First-principles data

crystal, symmetry, method, ε_inf, frequency of the lowest-lying optical mode [cm-1], phonon ω_max [cm-1]
CaPb3F8, Pm-3m, r²SCAN, 2.96, 56, 366